{"compound": "In4AuRh", "space_group": "#123", "method": "PET-MAD-S 1.6 (machine-learned potential)", "polycrystalline shear modulus in the Voigt-Reuss-Hill approximation [GPa]": 19.01, "VRH-averaged elastic modulus E [GPa]": 52.85, "elastic tensor component C11 [GPa]": 102.9, "elastic tensor component C12 [GPa]": 68.70, "elastic tensor component C13 [GPa]": 67.52, "elastic tensor component C33 [GPa]": 105.6}
{"compound": "AuAgTi2", "space_group": "#10", "system": "superlattice with a 2 + 2 repeat", "method": "MACE-MPA-0 (machine-learned potential)", "K0 [GPa]": 119}